[GGA-PBEsol] monoclinic Zn3CdSe4 in Pm: ⟨d_NN⟩ (Se site, 4-fold coordination) = 2.494 Å